DFT results

HSE06 hybrid DFT gives a neutral Ti(V) center in SrTiVO5 in C2/c, no. 15 (32-atom supercell, referenced to the pure elements) (remark: doubtful: it includes the strain energy of another functional's geometry) a formation energy of -1.8 eV.
PET-OMat-S (machine-learned potential) gives W7Ni6 in R-3m, no. 166 a formation energy of 0.0 eV/atom.